[DFT (r2SCAN)] Cu in Fm-3m, Mo-B pair (Mo on Cu's site and interstitial B), 108-site supercell, 2.29 Å apart, sharing 3 host neighbours, B beside 6 Cu: change in relaxation volume upon pair formation = -0.2 Å^3, max. displacement of a matrix atom = 0.41 Å, partial charge on molybdenum from Bader analysis = 0.68 e, shortest Mo-Cu interatomic distance = 2.59 Å, off-centre shift of molybdenum relative to its lattice site = 0.27 Å, partial charge on boron from Bader analysis = -0.34 e